tetragonal Tl2MnSiS4 [I-42m]
functional: HSE06 hybrid DFT
formation energy: -0.8 eV/atom

tetragonal NbCo2Al3 [P4/mmm]
functional: SevenNet-0 (machine-learned potential)
shear modulus (Hill average): 44.64 GPa
Young's modulus (Hill average): 124.5 GPa
elastic constant C11: 230.7 GPa
elastic constant C12: 187.9 GPa
elastic constant C13: 176.1 GPa
elastic constant C33: 235.0 GPa

TiTe3 [P4/mmm]
functional: r2SCAN meta-GGA
density of states within about 0.2 eV of the Fermi level: 0.488 states/eV per atom
mean Fermi velocity: 7.814 10⁵ m/s
spin polarisation near the Fermi level: 47.04 %
largest spin moment on one atom: 1.644 μB

Co3Pt2Al3 [R-3m]
functional: DFT (PBEsol)
formation energy: -0.3 eV/atom

rhombohedral RuPt2AgCu4 [R-3m], under biaxial strain of +1.5% in the (11-20) plane, other dimensions fixed
functional: DFT (PBEsol)
net magnetic moment: 0.3 μB/atom

monoclinic Bi2GaSbTe6 [Cm]
functional: r2SCAN meta-GGA
remark: doubtful: it includes the strain energy of another functional's geometry
energy relative to the Pm order with 30% unlike pairs: -10.50 meV/atom

tetragonal CoNi2Ga3 [P4/mmm]
functional: r2SCAN meta-GGA
density of states within about 0.2 eV of the Fermi level: 0.485 states/eV per atom
shear modulus (Hill average): 57.34 GPa
Young's modulus (Hill average): 155.8 GPa
elastic constant C11: 233.0 GPa
elastic constant C12: 149.8 GPa
elastic constant C13: 172.2 GPa

CrWN2 [Cm]
functional: TM
net magnetic moment: 0.0 μB/atom

triclinic C4H10Se [P1], biaxial ε∥ = +0.5%, (010) plane
functional: HSE06+D3
volume: 10 Å³/atom

orthorhombic GeV5C5Sn [Pmm2]
functional: r2SCAN meta-GGA
formation energy: 0.2 eV/atom

tetragonal ordered Hf0.25Zr0.5Ti0.25O2 [I4/mmm]
functional: r2SCAN meta-GGA
volume: 10 Å³/atom

tetragonal Rb2VSeCl5 [I4mm]
functional: PET-MAD-S 1.6 (machine-learned potential)
shear modulus (Hill average): 9.82 GPa
Young's modulus (Hill average): 24.80 GPa
elastic constant C11: 33.22 GPa
elastic constant C12: 9.74 GPa
elastic constant C13: 12.01 GPa
elastic constant C33: 23.81 GPa

tetragonal Rb2Sc2Bi2Te [I4/mmm]
functional: r2SCAN meta-GGA
formation energy: -0.8 eV/atom

MgV2P2O10 [C2/m]
functional: PBEsol+SOC
largest spin moment on one atom: 0.982 μB
largest orbital moment on one atom, in size: 0.018 μB

Ba2ZnS3 [Pnma]
functional: r²SCAN+rVV10
hole mass (harmonic mean over directions): 0.770 m_e

trigonal Ba2SrFe3O9 [P-3m1], +0.75% [11-20]/[1-100] shear strain
functional: HISS
net magnetic moment: 0.8 μB/atom

rhombohedral Co2In2SnSb [R3m]
functional: DFT (PBEsol)
bulk modulus: 102 GPa

tetragonal TiVMoGa4 [I-4m2]
functional: r²SCAN+SOC
volume: 15 Å³/atom

rhombohedral Al6TeO12 [R-3]
functional: HSE06 hybrid DFT
formation energy: -2.6 eV/atom

hexagonal LaNiGe [P63/mmc]
functional: AM05
remark: doubtful: it includes the strain energy of another functional's geometry
formation energy: -0.7 eV/atom

orthorhombic Ni5Ge [Cmmm]
functional: DFT (PBEsol)
density of states within about 0.2 eV of the Fermi level: 1.222 states/eV per atom
spin polarisation near the Fermi level: -31.10 %
largest spin moment on one atom: 0.213 μB

trigonal NaLi2LaP2 [P-3m1]
functional: vdW-DF2
formation energy: -1.0 eV/atom

CaZnSeTe [R3m]
functional: HSE06 hybrid DFT
calculated smallest direct gap: 1.129 eV

monoclinic Co3Ni3Ge2Si2 [Cm]
functional: DFT (PBEsol)
calculated band gap: 0.0 eV